{"formula": "hcp Er", "xc": "B3LYP", "remark": "4f moments left out", "spin contribution to the Er magnetic moment [Bohr magnetons]": 0.35, "experiment": "ordered moment 9 μB (hcp, for Er, neutron diffraction)"}